Calculated properties

Crystal & Case & Method & Remark & Core-level Cu 2p3/2 binding-energy shift (relative to the substrate's own line) [eV] & Initial-state part of the Cu 2p3/2 shift (relative to the substrate's own line) [eV] & Final-state (screening) part of the Cu 2p3/2 shift (relative to the substrate's own line) [eV] \\
\hline
bare Cu$_{2}$O (111) substrate & surface Cu atom (bonded to O, and to N of the adsorbate; 0.4 Å below the adsorbate-free surface's top heavy atom) beside reacted SiH3(NiPr2) (split into C6H16NSi (on Cu and O) and H (on Cu)), coverage 0.81 per nm² & r²SCAN ΔSCF on r²SCAN+rVV10 geometries & its lab check passed, but had no case like this; another termination may be more stable; the surface is metastable, as it has a lower form; includes a rearrangement of the slab; other products may be lower; less sure for a transition metal in a compound & 0.51 & -0.14 & 0.65 \\